monoclinic HfO2(010) between Pt(111) electrodes, Hf atom (bonded to 5 O at 2.06 to 2.25 Å and 2 Pt at 2.72 to 3.27 Å; 2.5 Å into the monoclinic HfO2(010) from the electrode's outer plane) in a stack / LAK ΔSCF on r2SCAN geometries (remark: atoms' shifts narrowly missed their lab check; one small model of the interface; the shift's zero is unsure by a few tenths of an eV; the frozen core made Hf's shifts 21% too large in test molecules) / Hf 4f binding energy shift relative to the average in monoclinic HfO2(010) at 3 to 5.5 Å from the metal -0.22 eV
m-HfO2(001) on a-SiO2, Hf atom (bonded to 5 O at 1.97 to 2.17 Å; 2.3 Å from the defect's centre; 1.2 Å into the monoclinic HfO2 from the interface) at an O vacancy (charge +2; 0.5 Å into the monoclinic HfO2 from the interface) in a stack / HSE06 ΔSCF (remark: atoms' shifts narrowly missed their lab check; one small model of the interface; atoms move off their sites; the frozen core made Hf's shifts 21% too large in test molecules) / Hf 4f core-level shift relative to the mean binding energy inside the defect-free monoclinic HfO2 1.34 eV
amorphous HfO2 on monolayer WS2, Hf atom (bonded to 5 O at 1.99 to 2.13 Å; 2.1 Å into the amorphous HfO2 from the interface) in a stack / PBEsol ΔSCF on HSE06+D3(BJ) geometries (remark: atoms' shifts narrowly missed their lab check; one small model of the interface; the frozen core made Hf's shifts 21% too large in test molecules) / Hf 4f chemical shift from the average binding energy in the bulk-like region of the amorphous HfO2 -0.33 eV / initial-state shift ΔEB of the Hf 4f level relative to its mean in the interior of the amorphous HfO2 -0.37 eV / final-state contribution to the Hf 4f core-level shift relative to the mean line inside the amorphous HfO2 0.04 eV
Hf1 O4 Zr1 [Pc], Va(O)-Ga(Hf) pair, polar orthorhombic phase, Hf and Zr in alternate (001) planes, charge +1, on the O site with 2 Hf at 2.04 to 2.14 Å and 1 Zr at 2.17 Å, atom: Hf with 6 O at 2.05 to 2.17 Å, 2.3 Å from the defect / r2SCAN ΔSCF (remark: such values missed their lab check, which had only other elements; the frozen core may make Hf's shifts 10 to 20% too large) / Hf 4f core-level binding energy shift from the defect-free crystal 0.35 eV / initial-state Hf 4f binding-energy shift with respect to the pristine crystal 0.37 eV / screening contribution to the Hf 4f binding-energy shift with respect to the pristine crystal -0.02 eV
monoclinic HfO2(010) between TiN(001) electrodes with 3.7 more O per nm², Hf atom (bonded to 6 O at 2.06 to 2.19 Å; 2.6 Å from the defect's centre; 2.9 Å into the monoclinic HfO2(010) from the electrode's outer plane) at interstitial H (2.2 Å into the monoclinic HfO2(010) from the electrode's outer plane) in a stack / PBEsol ΔSCF on r2SCAN geometries (remark: atoms' shifts narrowly missed their lab check; one small model of the interface; the shift's zero is unsure by a few tenths of an eV; the frozen core made Hf's shifts 21% too large in test molecules) / Hf 4f core-level binding-energy shift ΔEB from the mean peak position 3 to 5.5 Å from the metal in monoclinic HfO2(010) with the defect absent 0.20 eV / initial-state term of ΔEB(Hf 4f) relative to the mean EB at 3–5.5 Å from the metal in defect-free monoclinic HfO2(010) 0.34 eV / final-state contribution to the Hf 4f core-level shift relative to the average line 3 to 5.5 Å from the metal in defect-free monoclinic HfO2(010) -0.14 eV
monoclinic HfO2 [P21/c], interstitial Cu, charge -1, atom: Hf with 7 O at 2.09 to 2.31 Å and 1 Cu at 2.54 Å, 2.5 Å from the defect / HSE06 ΔSCF on r2SCAN geometries (remark: such values missed their lab check, which had only other elements; the frozen core may make Hf's shifts 10 to 20% too large) / Hf 4f core-level binding energy shift from the defect-free crystal -1.38 eV
o-Hf0.5Zr0.5O2(100)/a-SiO2 heterostructure, Hf atom (bonded to 7 O at 1.91 to 2.48 Å; 2.2 Å from the defect's centre; 1.1 Å into the orthorhombic Hf0.5Zr0.5O2 from the interface) at an O vacancy (charge +2; 1.8 Å into the orthorhombic Hf0.5Zr0.5O2 from the interface) in a stack / HSE06 ΔSCF (remark: atoms' shifts narrowly missed their lab check; one small model of the interface; the alloy is an ordered stand-in; the frozen core made Hf's shifts 21% too large in test molecules) / defect-induced shift in the Hf 4f binding energy of the same atom 0.76 eV
amorphous HfO2 on amorphous Al2O3, Hf atom (bonded to 5 O at 1.96 to 2.09 Å; 1.0 Å into the amorphous HfO2 from the interface) in a stack / HSE06 ΔSCF (remark: atoms' shifts narrowly missed their lab check; one small model of the interface; the frozen core made Hf's shifts 21% too large in test molecules) / Hf 4f chemical shift from the average binding energy in the bulk-like region of the amorphous HfO2 0.22 eV
amorphous HfO2 film on amorphous InGa3Zn2O8, Hf atom (bonded to 7 O at 2.03 to 2.28 Å; 0.2 Å into the amorphous HfO2 from the interface) in a stack / r2SCAN ΔSCF on HSE06 geometries (remark: atoms' shifts narrowly missed their lab check; one small model of the interface; the frozen core made Hf's shifts 21% too large in test molecules) / Hf 4f chemical shift from the average binding energy in the bulk-like region of the amorphous HfO2 -0.45 eV
amorphous HfO2 between Ti3AlC(001) electrodes, Hf atom (bonded to 5 O at 2.05 to 2.15 Å; 2.2 Å from the defect's centre; 2.8 Å into the amorphous HfO2 from the electrode's outer plane) at an O vacancy (1.8 Å into the amorphous HfO2 from the electrode's outer plane) in a stack / LAK ΔSCF on r2SCAN geometries (remark: atoms' shifts narrowly missed their lab check; one small model of the interface; the stack's own moments are left out; without the defect, a final state screened by an electron from the metal, up to 1 eV under the poorly screened one; a final state screened by an electron from the metal, up to 1 eV under the poorly screened one; the frozen core made Hf's shifts 21% too large in test molecules) / defect-induced shift in the Hf 4f binding energy of the same atom -0.32 eV
HfO2 layer on the (0001) surface of GaN, Hf atom (bonded to 4 O at 2.03 to 2.25 Å and 1 N at 2.21 Å; 1.1 Å into the amorphous HfO2 from the interface at the N face (000-1) of GaN) in a stack / PBEsol ΔSCF on HSE06 geometries (remark: atoms' shifts narrowly missed their lab check; one small model of the interface; the frozen core made Hf's shifts 21% too large in test molecules) / Hf 4f chemical shift from the average binding energy in the bulk-like region of the amorphous HfO2 0.38 eV / initial-state shift ΔEB of the Hf 4f level relative to its mean in the interior of the amorphous HfO2 0.53 eV / final-state contribution to the Hf 4f core-level shift relative to the mean line inside the amorphous HfO2 -0.15 eV
low quartz (SiO2), Hf(Si)-F(O) pair, charge +1, atom: Hf with 6 O at 1.89 to 2.84 Å, part of the defect / PBEsol ΔSCF on r2SCAN geometries (remark: such values missed their lab check, which had only other elements; the frozen core may make Hf's shifts 10 to 20% too large) / Hf 4f core-level binding energy shift relative to substitutional Hf on the Si site in charge state 0 1.52 eV